First-principles data

According to HSE06 band edges on the r2SCAN+rVV10 line-up, a shorted capacitor of polar (Pca21) Hf0.5Zr0.5O2 (111) between Cr(111) electrodes (6 cation planes thick, ordered alloy, bcc Cr strained to fit the film, abrupt single-domain model, polarization counted from cubic fluorite) (remark: this method missed its lab check; the electrode is strained by up to 6.0%; sensitive to spin) has an electron barrier height for polarization directed away from the interface of 1.49 eV, a Schottky barrier for electrons ΦBn (P toward the contact) of 1.91 eV, a hole barrier height for polarization directed away from the interface of 4.27 eV and a p-type Schottky barrier with polarisation pointing towards the interface of 3.85 eV. At the TASK on r2SCAN+rVV10 geometries level, a wurtzite-phase Al₀.₆₇Sc₀.₃₃N(0001) layer between two platinum (111) contacts held at the same potential (8 cation planes thick, ordered alloy with zigzag chains of the rarer cation, fcc Pt strained to fit the film, abrupt single-domain model, with 1/3 N removed for each outermost cation at its top interface, polarized toward the top interface) (remark: the same calculation in HSE06 missed its lab check) shows an electron barrier height for polarization directed away from the interface of 2.12 eV, a Schottky barrier for electrons ΦBn (P toward the contact) of 0.61 eV, a hole barrier height for polarization directed away from the interface of 1.46 eV and a p-type Schottky barrier with polarisation pointing towards the interface of 2.97 eV. According to PBEsol on r2SCAN+rVV10 geometries, a shorted PbZr₀.₅Ti₀.₅O₃ FeCAP (P4mm phase, (001) orientation) with SrO-terminated SrIrO₃(001) on both sides (17 cation planes thick, ending in (Zr,Ti)O2, ordered alloy, cubic perovskite SrIrO3 strained to fit the film, abrupt single-domain model) (remark: the same calculation in HSE06 missed its lab check; sensitive to spin; a band edge is near the Fermi level in r2SCAN+rVV10, so carriers may spill into the film) has an electron barrier height for polarization directed away from the interface of 1.89 eV, a Schottky barrier for electrons ΦBn (P toward the contact) of -0.03 eV, a hole barrier height for polarization directed away from the interface of 0.54 eV and a p-type Schottky barrier with polarisation pointing towards the interface of 2.46 eV. At the LDA on r2SCAN+rVV10 geometries level, a shorted capacitor of polar (Pca21) Hf0.5Zr0.5O2 (001) between N-ended WN(0001) electrodes (8 cation planes thick, ordered alloy, NiAs-type WN strained to fit the film, abrupt single-domain model, polarization counted from cubic fluorite) (remark: the same calculation in HSE06 missed its lab check; the electrode is strained by up to 7.2%; the relaxation didn't fully converge; an electrode reconstructed) shows an electron barrier height for polarization directed away from the interface of 1.13 eV, a Schottky barrier for electrons ΦBn (P toward the contact) of 2.44 eV, a hole barrier height for polarization directed away from the interface of 2.90 eV and a p-type Schottky barrier with polarisation pointing towards the interface of 1.59 eV. According to r2SCAN+rVV10, a shorted capacitor of monoclinic (P21/c) HfO2 (001) between Ti-ended TiN(111) electrodes (8 cation planes thick, clamped to the polar phase's lattice, twofold axis a along the polar phase's long axis, rock-salt TiN strained to fit the film, abrupt single-domain model) (remark: the same calculation in HSE06 missed its lab check) has an electron injection barrier (average of top and bottom contacts) of 0.58 eV and a hole barrier height averaged over both interfaces of 4.00 eV. At the TASK on r2SCAN+rVV10 geometries level, the Ag(111)/Pca2_1-Hf₀.₅Zr₀.₅O₂(111)/Ag(111) junction in short circuit (6-cation-plane slab with ordered cations, fcc Ag epitaxially strained to the slab, atomically abrupt contacts, no domain walls, zero of polarization at cubic fluorite) (remark: the same calculation in HSE06 missed its lab check; the electrode is strained by up to 6.6%; an electrode reconstructed) shows an electron barrier height for polarization directed away from the interface of 1.90 eV, a Schottky barrier for electrons ΦBn (P toward the contact) of 1.13 eV, a hole barrier height for polarization directed away from the interface of 3.41 eV and a p-type Schottky barrier with polarisation pointing towards the interface of 4.18 eV. According to PBEsol with a finer k-mesh on r2SCAN+rVV10 geometries, a wurtzite GaN(0001) film sandwiched between C-terminated TiC(111) electrodes under short-circuit conditions (slab spanning 8 cation planes, NaCl-structure TiC constrained to the film's in-plane lattice, one domain) (remark: the same calculation in HSE06 missed its lab check; an interface reacted; a band edge is near the Fermi level in r2SCAN+rVV10, so carriers may spill into the film; in GaN, electron barriers came out too high and hole barriers too low) has an electron barrier height for polarization directed away from the interface of 0.03 eV, a Schottky barrier for electrons ΦBn (P toward the contact) of 1.62 eV, a hole barrier height for polarization directed away from the interface of 1.84 eV and a p-type Schottky barrier with polarisation pointing towards the interface of 0.25 eV. According to HSE06 band edges on the r2SCAN+rVV10 line-up, a shorted capacitor of wurtzite AlN (0001) between Ni(111) electrodes (8 cation planes thick, fcc Ni strained to fit the film, abrupt single-domain model) (remark: this method missed its lab check) has an electron barrier height for polarization directed away from the interface of 3.03 eV, a Schottky barrier for electrons ΦBn (P toward the contact) of 3.26 eV, a hole barrier height for polarization directed away from the interface of 2.64 eV and a p-type Schottky barrier with polarisation pointing towards the interface of 2.41 eV. At the PBEsol on r2SCAN+rVV10 geometries level, WZ Al₀.₇₅Sc₀.₂₅N(0001) between (0001)-oriented zirconium plates with no voltage across them (8 cation layers thick, ordered alloy with zigzag minority-cation chains, hcp Zr strained to match the film, single domain) (remark: the same calculation in HSE06 missed its lab check; an interface reacted) shows an electron barrier height for polarization directed away from the interface of 0.64 eV, a Schottky barrier for electrons ΦBn (P toward the contact) of 1.47 eV, a hole barrier height for polarization directed away from the interface of 3.03 eV and a p-type Schottky barrier with polarisation pointing towards the interface of 2.20 eV. At the RPBE on r2SCAN+rVV10 geometries level, an MFM capacitor at V = 0 (film: Pca21 Hf₀.₅Zr₀.₅O₂ (111), both electrodes: Ru (0001)) (6 cation planes thick, ordered alloy, hcp Ru strained to fit the film, abrupt single-domain model, polarization counted from cubic fluorite, with 1/2 O added and 1/2 H added for each outermost cation at its top interface, polarized away from the top interface) (remark: the same calculation in HSE06 missed its lab check) shows an electron barrier height for polarization directed away from the interface of 2.08 eV, a Schottky barrier for electrons ΦBn (P toward the contact) of 1.86 eV, a hole barrier height for polarization directed away from the interface of 2.05 eV and a p-type Schottky barrier with polarisation pointing towards the interface of 2.27 eV. At the LDA on r2SCAN+rVV10 geometries level, a wurtzite AlN(0001) film sandwiched between V-terminated VN(111) electrodes under short-circuit conditions (8-cation-layer monodomain film, abrupt interfaces, NaCl-type VN strained to match) (remark: the same calculation in HSE06 missed its lab check; the electrode is strained by up to 5.6%; an electrode reconstructed) shows an electron barrier height for polarization directed away from the interface of 1.39 eV, a Schottky barrier for electrons ΦBn (P toward the contact) of 2.59 eV, a hole barrier height for polarization directed away from the interface of 2.97 eV and a p-type Schottky barrier with polarisation pointing towards the interface of 1.77 eV. According to LDA on r2SCAN+rVV10 geometries, a wurtzite Al₀.₆₇Sc₀.₃₃N(0001) film sandwiched between Ti-terminated TiN(111) electrodes under short-circuit conditions (8 cation planes thick, ordered alloy with zigzag chains of the rarer cation, rock-salt TiN strained to fit the film, abrupt single-domain model, with 1 N added for each outermost cation at its top interface, polarized toward the top interface) (remark: the same calculation in HSE06 missed its lab check; the electrode is strained by up to 5.6%) has an electron barrier height for polarization directed away from the interface of 0.45 eV, a Schottky barrier for electrons ΦBn (P toward the contact) of 1.70 eV, a hole barrier height for polarization directed away from the interface of 2.39 eV and a p-type Schottky barrier with polarisation pointing towards the interface of 1.14 eV. At the HSE06 band edges on the r2SCAN+rVV10 line-up level, a shorted capacitor of tetragonal (P4mm) PbTiO3 (001) between Pt(001) electrodes (17 cation planes thick, ending in PbO, fcc Pt strained to fit the film, abrupt single-domain model, with La in place of all the outermost cations at its top interface, polarized toward the top interface) (remark: this method missed its lab check; carriers spilled into the film in r2SCAN+rVV10, so barriers and fields reflect a pinned band edge, not the interface) shows an electron barrier height for polarization directed away from the interface of 1.57 eV, a Schottky barrier for electrons ΦBn (P toward the contact) of 0.05 eV, a hole barrier height for polarization directed away from the interface of 1.28 eV and a p-type Schottky barrier with polarisation pointing towards the interface of 2.81 eV. At the LDA on r2SCAN+rVV10 geometries level, a wurtzite-phase GaN(0001) layer between two gold (111) contacts held at the same potential (monodomain ferroelectric 8 cation layers thick, fcc Au constrained to its in-plane lattice, abrupt interfaces) (remark: the same calculation in HSE06 missed its lab check; in GaN, electron barriers came out too high and hole barriers too low) shows an electron barrier height for polarization directed away from the interface of 1.52 eV, a Schottky barrier for electrons ΦBn (P toward the contact) of 0.79 eV, a hole barrier height for polarization directed away from the interface of 0.48 eV and a p-type Schottky barrier with polarisation pointing towards the interface of 1.21 eV. At the PBEsol on r2SCAN+rVV10 geometries level, a wurtzite-phase Ga₀.₆₇Sc₀.₃₃N(0001) layer between two platinum (111) contacts held at the same potential (thickness 8 cation planes, cation-ordered alloy (zigzag chains of the less abundant cation), fcc-Pt strained in plane to the ferroelectric, atomically sharp interfaces, monodomain) (remark: the same calculation in HSE06 missed its lab check) shows an electron barrier height for polarization directed away from the interface of 1.82 eV, a Schottky barrier for electrons ΦBn (P toward the contact) of 2.08 eV, a hole barrier height for polarization directed away from the interface of 1.23 eV and a p-type Schottky barrier with polarisation pointing towards the interface of 0.97 eV. According to PBEsol with a finer k-mesh on r2SCAN+rVV10 geometries, a ferroelectric o-phase (Pca21) Hf₀.₅Zr₀.₅O₂ (001) layer between two grounded B-terminated TiB₂ (0001) contacts (ferroelectric: ordered alloy, 8 cation layers, single domain, electrodes: AlB₂-type TiB₂ strained to the ferroelectric, interfaces: abrupt, polarization reference: cubic fluorite) (remark: the same calculation in HSE06 missed its lab check) has an electron barrier height for polarization directed away from the interface of 1.83 eV, a Schottky barrier for electrons ΦBn (P toward the contact) of 2.43 eV, a hole barrier height for polarization directed away from the interface of 2.27 eV and a p-type Schottky barrier with polarisation pointing towards the interface of 1.67 eV. At the RPBE on r2SCAN+rVV10 geometries level, a wurtzite Al₀.₆₇Sc₀.₃₃N(0001) film sandwiched between N-terminated ZrN(111) electrodes under short-circuit conditions (film thickness 8 cation planes, less abundant cation ordered in zigzag chains, rock-salt-structured ZrN strained in-plane to match the film, atomically sharp interfaces, single-domain state) (remark: the same calculation in HSE06 missed its lab check; an electrode reconstructed) shows an electron barrier height for polarization directed away from the interface of 1.86 eV, a Schottky barrier for electrons ΦBn (P toward the contact) of 1.14 eV, a hole barrier height for polarization directed away from the interface of 0.93 eV and a p-type Schottky barrier with polarisation pointing towards the interface of 1.64 eV. According to TASK on r2SCAN+rVV10 geometries, a ferroelectric o-phase (Pca21) Hf₀.₅Zr₀.₅O₂ (001) layer between two grounded Ti-terminated TiN (111) contacts (8-cation-layer ordered-alloy film, NaCl-type TiN coherently strained to it, single domain, atomically abrupt interfaces, cubic fluorite as the polarization reference) (remark: the same calculation in HSE06 missed its lab check; the film became distorted at an interface) has an electron barrier height for polarization directed away from the interface of 1.07 eV, a Schottky barrier for electrons ΦBn (P toward the contact) of 0.63 eV, a hole barrier height for polarization directed away from the interface of 4.24 eV and a p-type Schottky barrier with polarisation pointing towards the interface of 4.68 eV. According to PBEsol on r2SCAN+rVV10 geometries, a shorted BaTiO₃ FeCAP (P4mm phase, (001) orientation) with RuO₂-terminated SrRuO₃(001) on both sides (tFE = 17 cation layers, BaO-terminated, film strain εxx = εyy = -2%, cubic perovskite SrRuO₃ strained to the FE lattice, sharp interfaces, single domain) (remark: the same calculation in HSE06 missed its lab check; sensitive to spin; carriers spilled into the film in r2SCAN+rVV10, so barriers and fields reflect a pinned band edge, not the interface) has an electron barrier height for polarization directed away from the interface of 0.97 eV, a Schottky barrier for electrons ΦBn (P toward the contact) of -0.19 eV, a hole barrier height for polarization directed away from the interface of 0.88 eV and a p-type Schottky barrier with polarisation pointing towards the interface of 2.04 eV. According to PBEsol with a finer k-mesh on r2SCAN+rVV10 geometries, a shorted ferroelectric capacitor with P4mm BaTiO₃(001) meeting the terminal Ru plane of RuAl(001) at both interfaces (16 cation planes thick, ending in TiO2 below and BaO above, CsCl-type RuAl strained to fit the film, abrupt single-domain model, polarized toward the top interface) (remark: the same calculation in HSE06 missed its lab check; the electrode is strained by up to 5.9%; carriers spilled into the film in r2SCAN+rVV10, so barriers and fields reflect a pinned band edge, not the interface) has an electron barrier height for polarization directed away from the interface of 0.42 eV, a Schottky barrier for electrons ΦBn (P toward the contact) of -0.09 eV, a hole barrier height for polarization directed away from the interface of 1.38 eV and a p-type Schottky barrier with polarisation pointing towards the interface of 1.90 eV. At the LDA on r2SCAN+rVV10 geometries level, a wurtzite-phase GaN(0001) layer between two molybdenum (110) contacts held at the same potential (8-cation-layer monodomain film, abrupt interfaces, body-centered cubic molybdenum strained to match) (remark: the same calculation in HSE06 missed its lab check; a band edge is near the Fermi level in r2SCAN+rVV10, so carriers may spill into the film; in GaN, electron barriers came out too high and hole barriers too low) shows an electron barrier height for polarization directed away from the interface of 0.09 eV, a Schottky barrier for electrons ΦBn (P toward the contact) of 1.15 eV, a hole barrier height for polarization directed away from the interface of 1.86 eV and a p-type Schottky barrier with polarisation pointing towards the interface of 0.80 eV. At the RPBE on r2SCAN+rVV10 geometries level, a wurtzite AlN(0001) film sandwiched between Ti-terminated TiN(111) electrodes under short-circuit conditions (16-cation-layer monodomain film, abrupt interfaces, NaCl-type TiN strained to match) (remark: the same calculation in HSE06 missed its lab check; sensitive to spin) shows an electron barrier height for polarization directed away from the interface of 1.85 eV, a Schottky barrier for electrons ΦBn (P toward the contact) of 2.18 eV, a hole barrier height for polarization directed away from the interface of 2.50 eV and a p-type Schottky barrier with polarisation pointing towards the interface of 2.17 eV. According to LDA on r2SCAN+rVV10 geometries, a shorted capacitor of tetragonal (P4mm) BaTiO3 (001) between Pt(001) electrodes (9 cation planes thick, ending in TiO2, fcc Pt strained to fit the film, abrupt single-domain model, polarity named as it started) (remark: the same calculation in HSE06 missed its lab check; the film is so thin that its interfaces distort its middle; the film lost most of its polarization as it relaxed; carriers spilled into the film in r2SCAN+rVV10, so barriers and fields reflect a pinned band edge, not the interface) has an electron barrier height for polarization directed away from the interface of -0.07 eV, a Schottky barrier for electrons ΦBn (P toward the contact) of -0.12 eV, a hole barrier height for polarization directed away from the interface of 1.80 eV and a p-type Schottky barrier with polarisation pointing towards the interface of 1.85 eV. At the LDA on r2SCAN+rVV10 geometries level, a wurtzite-phase Al₀.₇₅Sc₀.₂₅N(0001) layer between two nickel (111) contacts held at the same potential (thickness 8 cation planes, cation-ordered alloy (zigzag chains of the less abundant cation), fcc-Ni strained in plane to the ferroelectric, atomically sharp interfaces, monodomain) (remark: the same calculation in HSE06 missed its lab check) shows an electron barrier height for polarization directed away from the interface of 1.73 eV, a Schottky barrier for electrons ΦBn (P toward the contact) of 1.99 eV, a hole barrier height for polarization directed away from the interface of 1.81 eV and a p-type Schottky barrier with polarisation pointing towards the interface of 1.55 eV. At the LDA on r2SCAN+rVV10 geometries level, a shorted capacitor of polar (Pca21) ZrO2 (001) between W-ended WN(0001) electrodes (8 cation planes thick, NiAs-type WN strained to fit the film, abrupt single-domain model, polarization counted from cubic fluorite) (remark: the same calculation in HSE06 missed its lab check; the electrode is strained by up to 6.8%) shows an electron barrier height for polarization directed away from the interface of 1.65 eV, a Schottky barrier for electrons ΦBn (P toward the contact) of 1.62 eV, a hole barrier height for polarization directed away from the interface of 2.18 eV and a p-type Schottky barrier with polarisation pointing towards the interface of 2.21 eV. At the r2SCAN+rVV10 level, a shorted MIM capacitor with a monoclinic (P21/c) ZrO₂(001) dielectric and Ru(0001) electrodes (8 cation planes thick, clamped to the polar phase's lattice, twofold axis a along the polar phase's long axis, hcp Ru strained to fit the film, abrupt single-domain model) (remark: the same calculation in HSE06 missed its lab check; the electrode is strained by up to 5.5%) shows an electron injection barrier (average of top and bottom contacts) of 1.13 eV and a hole barrier height averaged over both interfaces of 3.06 eV. At the r2SCAN+rVV10 level, an MFM capacitor at V = 0 (film: Pca21 Hf₀.₅Zr₀.₅O₂ (001), both electrodes: W (110)) (single-domain ordered alloy film of 8 cation planes, atomically sharp contacts to bcc tungsten strained to match it, P with respect to cubic fluorite, 1/2 additional oxygen per outermost cation at the upper contact, polarized toward the lower contact) (remark: the same calculation in HSE06 missed its lab check) shows an electron barrier height for polarization directed away from the interface of 1.71 eV, a Schottky barrier for electrons ΦBn (P toward the contact) of 1.90 eV, a hole barrier height for polarization directed away from the interface of 2.89 eV and a p-type Schottky barrier with polarisation pointing towards the interface of 2.70 eV. At the HSE06 band edges on the r2SCAN+rVV10 line-up level, the Pt(111)/Pca2_1-Hf₀.₅Zr₀.₅O₂(111)/Pt(111) junction in short circuit (6-cation-plane slab with ordered cations, fcc Pt epitaxially strained to the slab, atomically abrupt contacts, no domain walls, zero of polarization at cubic fluorite) (remark: this method missed its lab check; an electrode reconstructed) shows an electron barrier height for polarization directed away from the interface of 2.82 eV, a Schottky barrier for electrons ΦBn (P toward the contact) of 2.83 eV, a hole barrier height for polarization directed away from the interface of 2.93 eV and a p-type Schottky barrier with polarisation pointing towards the interface of 2.91 eV. According to LDA on r2SCAN+rVV10 geometries, the Rh(001)/Pca2_1-Hf₀.₅Zr₀.₅O₂(001)/Rh(001) junction in short circuit (8-cation-plane slab with ordered cations, fcc Rh epitaxially strained to the slab, atomically abrupt contacts, no domain walls, zero of polarization at cubic fluorite) (remark: the same calculation in HSE06 missed its lab check; the electrode is strained by up to 6.2%; an electrode reconstructed) has an electron barrier height for polarization directed away from the interface of 1.91 eV, a Schottky barrier for electrons ΦBn (P toward the contact) of 2.28 eV, a hole barrier height for polarization directed away from the interface of 2.07 eV and a p-type Schottky barrier with polarisation pointing towards the interface of 1.71 eV. At the self-consistent HSE06 on r2SCAN+rVV10 geometries level, a wurtzite AlN(0001) film sandwiched between C-terminated TaC(111) electrodes under short-circuit conditions (8-cation-layer monodomain film, abrupt interfaces, NaCl-type TaC strained to match) (remark: the same calculation in HSE06 missed its lab check; a hybrid is unreliable in the metal) shows an electron barrier height for polarization directed away from the interface of 2.00 eV, a Schottky barrier for electrons ΦBn (P toward the contact) of 3.68 eV, a hole barrier height for polarization directed away from the interface of 3.71 eV and a p-type Schottky barrier with polarisation pointing towards the interface of 2.03 eV. At the TASK on r2SCAN+rVV10 geometries level, a shorted KNbO₃ FeCAP (P4mm phase, (001) orientation) with IrO₂-terminated SrIrO₃(001) on both sides (17 cation-containing layers, KO facing the electrodes, cubic SrIrO₃ perovskite strained into registry with the film, atomically abrupt, monodomain) (remark: the same calculation in HSE06 missed its lab check; sensitive to spin) shows an electron barrier height for polarization directed away from the interface of 1.64 eV, a Schottky barrier for electrons ΦBn (P toward the contact) of 0.63 eV, a hole barrier height for polarization directed away from the interface of 0.80 eV and a p-type Schottky barrier with polarisation pointing towards the interface of 1.80 eV. At the PBEsol on r2SCAN+rVV10 geometries level, an MFM capacitor at V = 0 (film: Pca21 Hf₀.₅Zr₀.₅O₂ (001), both electrodes: Mo (110)) (8 cation planes thick, ordered alloy, bcc Mo strained to fit the film, abrupt single-domain model, polarization counted from cubic fluorite, with 1/2 O removed and 1/2 F added for each outermost cation at its top interface, polarized toward the top interface) (remark: the same calculation in HSE06 missed its lab check) shows an electron barrier height for polarization directed away from the interface of 1.40 eV, a Schottky barrier for electrons ΦBn (P toward the contact) of 1.26 eV, a hole barrier height for polarization directed away from the interface of 2.64 eV and a p-type Schottky barrier with polarisation pointing towards the interface of 2.78 eV.